corundum (alumina), Rh$_{i}$, charge 0, spin 1/2, about C1 symmetry, nucleus: Al with 5 O at 1.78 to 2.20 Å and 1 Rh at 2.16 Å, 2.16 Å from the atom with the most spin by DD-PBE0 on HSE06 geometries (remark: the isotropic part lacks core polarization) -> isotropic ²⁷Al hyperfine coupling a -75.0 MHz, axial ²⁷Al hyperfine coupling b (A∥ = a + 2b) -1.43 MHz
wurtzite AlN [P63mc], Pd on Al's site, charge -2, spin 1/2, about Cs symmetry, nucleus: Al with 4 N at 1.82 to 1.91 Å, 3.11 Å from the atom with the most spin, mean of 2 alike by PBEsol on HSE06 geometries (remark: the isotropic part lacks core polarization) -> isotropic ²⁷Al hyperfine coupling a 4.23 MHz, axial ²⁷Al hyperfine coupling b (A∥ = a + 2b) -0.70 MHz